Computed values

With DFT (r2SCAN), we obtain for MnFe6InH2 (Fm-3m) a density of 7.84 g/cm3, an E_coh of 3.71 eV per atom and a density of states at the Fermi level of 0.548 per eV per atom.
With DFT (r2SCAN), we obtain for WMoO6 (P4mm) a V/N of 14.0 A^3/atom.